First-principles data

DFT-HSE06 predicts that tellurium replacing phosphorus (Te(P)) (site 2 of 2) in Ga4NP3 (Pmm2) (1 out of 12) has a calculated widest gap near the Fermi level of 0.589 eV and a calculated gap between filled and empty levels of 0.000 eV.
PET-OMat-S (machine-learned potential) predicts that a CdSn4Te5(110) slab (I4/mmm) (9.4 Å slab) has a surface energy of 0.2 J/m².
BEEF-vdW predicts that bismuth replacing selenium (Bi(Se)) in AgInSe2 (R-3m) (12.5% Bi substitution) has a density of states within about 0.4 eV of the Fermi level of 0.325 states/eV per atom.
rVV10 predicts that a free-standing 2D crystal of Mo4ReS8Se2 (Cm) (2 monolayers) (remark: doubtful: the average over energy may be far from the value at the Fermi level itself, and can even change the other way) has a density of states within about 0.2 eV of the Fermi level of 0.552 states/eV per atom.
vdW-DF2 predicts that Ti5Cr3N8 (P4mm) has a density of states within about 0.4 eV of the Fermi level of 0.417 states/eV per atom, a spin polarisation near the Fermi level of -0.07 % and a largest spin moment on one atom of 2.333 μB.
DFT-PBEsol gives an ordered Ge0.75Si0.25(110) slab (P21/m) (H-terminated 10.1 Å slab) a surface energy relative to the bulk and H2 molecules of 0.363 J/m².
BLYP predicts that a NiAs-type BaO(10-10) slab (13.0 Å slab) (remark: doubtful: it includes the strain energy of another functional's geometry) has a surface energy of 0.7 J/m².
DFT-r2SCAN gives Ba2SrY3Ag3In3 (Imm2) (remark: doubtful: it includes the strain energy of another functional's geometry) an energy of mixing from SrYAgIn and BaYAgIn in the F-43m structure of 3.194 meV/atom.